1. ZrPt6Ag in P4/mmm: DFT-r2SCAN density of states within about 0.4 eV of the Fermi energy 0.748 states/eV per atom
2. (100) monoclinic RbCsSb₂S₄ surface in #5, slab thickness = 11.8 Å: vdW-DF-C09 E_vac − E_CBM 2.61 eV
3. (010) monoclinic Ge₂Si₂C surface in #8, slab thickness = 7.2 Å: DFT (LDA) (remark: doubtful: it includes the strain energy of another functional's geometry) surface energy σ 1.39 J/m^2
4. tetragonal SnGa₃Au₄Ca₂ in #115, point defect Sn_Ga× (4-fold site), supercell of 30 atoms: HSEsol density of states within about 0.4 eV of the Fermi energy 0.334 states/eV per atom